Simulation summary

rucklidgeite (PbBi₂Te₄), free-standing 2D crystal, number of layers: 2 by optB86b-vdW -> CBM effective mass 0.09 m0
KRbSn2O3 in R-3m by LDA -> CBM effective mass 0.23 m0
ZrSe2, sheet by PBE -> CBM effective mass 0.37 m0
GaAl₃Sb₂As₂ in Pm, No. 6 by r2SCAN -> CBM effective mass 0.12 m0
AlVC2 in P63mc by LDA -> CBM effective mass 0.65 m0
Zr₂TiS₃Se₃ in R3, No. 146 by GLLB-SC -> CBM effective mass 0.60 m0
SnGeSeTe in R3m by PBEsol (remark: doubtful: the gap is so narrow that the bands may be inverted) -> CBM effective mass 0.11 m0
CsK₃F₄ in Pm-3m, No. 221 by r2SCAN -> CBM effective mass 0.52 m0